According to SCAN+rVV10, monoclinic MnMg₅S₆ (No. 12) has a highest spin magnetic moment among all atomic sites of 4.436 Bohr magnetons.
At the r2SCAN+D3(BJ) level, a Cd atom occupying a Cu lattice site in cubic CuF₃ (No. 204) (1 of 8 replaced) shows an energy of substitution of -1.1 eV.
According to HSE06 hybrid DFT, Hg substituting for Al (site 2 of 2) in CaAl2O4 (P21/m) (1 in 16) has a calculated maximum gap around the Fermi energy of 3.522 eV, a calculated highest occupied to lowest unoccupied eigenvalue gap of 1.901 eV, a total spin moment per cell of 1 Bohr magnetons and a highest spin magnetic moment among all atomic sites of 0.282 Bohr magnetons.
At the r2SCAN meta-GGA level, tetragonal ZnScMg₂ (No. 99) shows a density of states within about 0.2 eV of the Fermi energy of 0.721 states/eV per atom and a Fermi-surface average of vF of 4.201 10⁵ m/s.